Simulation summary

We ran TM on K2MgSiS4 [I-42m] and found that its hole mass (harmonic mean over directions) is 1.367 m_e.
When La2LiZnSi2 [P-6m2] (fixed La2CuZnSi2 cell) is calculated with HSE06, the density of states within about 0.2 eV of the Fermi level is 0.529 states/eV per atom.
We ran HSE06 on NbCdGa2 [P4/mmm] (remark: without LO-TO splitting) and found that its highest zone-center phonon frequency is 210 cm⁻¹.
We ran MACE-MPA-0+D3(BJ) (machine-learned potential) on Lu2InBiO6 [R3] and found that its bulk modulus is 148 GPa.
When Cs2Li4PSb [Pmm2] is calculated with r2SCAN+D4, the mean electron effective mass is 0.30 electron masses.
We ran HSE06 on Pd3Ag [Pm-3m] ((001) plane strained biaxially by -2.25%) and found that its theoretical band gap is 0.00 eV.
We ran LDA on Al2PSb [Pmc21] (uniaxially strained by +2.4% along [001]) and found that its volume is 24.4 Å³ per atom.
When In2Sb2SeSTe4 [P2/m] is calculated with rev-vdW-DF2 (remark: doubtful: it includes the strain energy of another functional's geometry), the formation energy is -0.25 eV per atom.
We ran BEEF-vdW on MgGa2GeN4 [I-42m] and found that its elastic constant C13 is 123.4 GPa, its elastic constant C33 is 213.8 GPa, its elastic constant C44 is 137.8 GPa, its Poisson's ratio (Hill average) is 0.251, its longitudinal speed of sound in a polycrystal is 7.434 km/s and its transverse speed of sound in a polycrystal is 4.285 km/s.
When WNi3Zn2 [P4/mmm] is calculated with PET-OMat-S (machine-learned potential), the shear modulus (Hill average) is 77.10 GPa, the Young's modulus (Hill average) is 201.4 GPa, the elastic constant C11 is 283.9 GPa, the elastic constant C12 is 112.6 GPa, the elastic constant C13 is 142.1 GPa and the elastic constant C33 is 206.3 GPa.
We ran RPA@r2SCAN on WSeTe [Pm] and found that its formation energy is -0.35 eV per atom.
We ran rVV10 on SiGe3S8 [I-42m] and found that its mean electron effective mass is 0.25 electron masses.
When Cr5Pb [Cmmm] is calculated with r²SCAN (remark: doubtful: it relaxed to a cell whose proportions differ from the given one's by over 8%), the formation energy is 0.31 eV per atom.
When SeICl [P1] is calculated with evGW@r2SCAN, the theoretical band gap is 2.79 eV.
When ZrTiSe4 [P2/m] (-3% [010] uniaxial strain, lateral dimensions fixed) is calculated with HSE06+D3(BJ), the density of states within about 0.2 eV of the Fermi level is 0.082 states/eV per atom, the energy relative to the unstrained cell is 8.590 meV/atom and the uniaxial stress, positive in tension is -4.091 GPa.
We ran r²SCAN on YTlSSe [P-6m2] (uniaxially strained by -3.6% along [0001]) and found that its volume is 27.2 Å³ per atom.
When Na2LaBiTe4 [P2/m] is calculated with r²SCAN, the static dielectric constant is 32.7.
When Ni5Pb [R32] is calculated with MACE-MPA-0 (machine-learned potential), the volume is 12.8 Å³ per atom.
We ran PBEsol on BaYSb [P4/nmm] (remark: doubtful) and found that its resistivity from phonons at 300 K (in the basal plane) is 216.2 μΩ cm, its resistivity from phonons at 300 K (along c) is 476.9 μΩ cm, its electron-phonon coupling constant λ is 1.164 and its electrons' mean free path at 300 K is 2.430 nm.
When Ca6ZrO8 [Fm-3m] is calculated with PBEsol, the shear modulus (Hill average) is 71.81 GPa, the Young's modulus (Hill average) is 176.0 GPa, the elastic constant C11 is 200.3 GPa, the elastic constant C12 is 59.92 GPa and the elastic constant C44 is 72.91 GPa.
We ran PET-MAD-S 1.6+D3(BJ) (machine-learned potential) on LaH2I [P-3m1] and found that its bulk modulus is 30 GPa.
We ran HSE06 on Ba2YSbO6 [R-3] and found that its theoretical smallest direct gap is 5.731 eV.
When TaRh2B4 [Immm] is calculated with r²SCAN (remark: without LO-TO splitting), the highest zone-center phonon frequency is 747 cm⁻¹.
We ran PBEsol on Ca2CdWO6 [R3] and found that its mean electron effective mass is 1.13 electron masses.
We ran WC on Rh2Ni2MgIn3 [Fmmm] (remark: doubtful: it includes the strain energy of another functional's geometry) and found that its energy of mixing from RhNiMg2 and RhNiIn2 in the P4/mmm structure is -50.39 meV/atom.
When Cu5Ge [C2/m] is calculated with WC, the density of states within about 0.2 eV of the Fermi level is 0.308 states/eV per atom.
We ran SevenNet-0 (machine-learned potential) on MgHgS2 [R-3m] (remark: without LO-TO splitting) and found that its highest zone-center phonon frequency is 385 cm⁻¹.
When Cd2HgZnTe4 [P3m1] (+4.5% shear strain between [0001] and [11-20]) is calculated with PBEsol, the theoretical band gap is 0.16 eV.
We ran LDA on CdFeSn [P4/nmm] and found that its net magnetic moment is 0.00 μB per atom.
We ran r²SCAN on CaPd3ZnAl [P2/m] and found that its formation energy is -0.75 eV per atom.
When CsYIn2Br6 [R3] is calculated with MACE-MPA-0 (machine-learned potential), the formation energy is -1.56 eV per atom.
When YMoSn [P4/nmm] is calculated with LDA (remark: doubtful: it includes the strain energy of another functional's geometry), the formation energy is -0.26 eV per atom.